Calculated properties

InGaZnO4 in the amorphous state, O atom (bonded to 3 Ga; 2.83 Å from the defect) at an O vacancy holding one H (charge +1; as H on metal; the missing O was bonded to 2 Ga and 1 Zn; nearest metals Ga at 1.9 Å, Zn at 2.4 Å, Ga at 2.9 Å, Ga at 3.0 Å and In at 3.5 Å) / HSE06 on r2SCAN geometries (remark: such values missed their lab check; a learned potential made the glass) / nuclear quadrupole coupling constant C_Q of ¹⁷O: 4.83 MHz